Calculated properties

Sr3Co2O6 in I4/mmm was studied in PET-OMat-S (machine-learned potential), where its bulk modulus B$_{0}$ equals 83 GPa.
cubic BiIn$_{4}$Sb$_{3}$ in P$\bar{4}$3m was studied in r²SCAN, where its bulk modulus B$_{0}$ equals 42 GPa.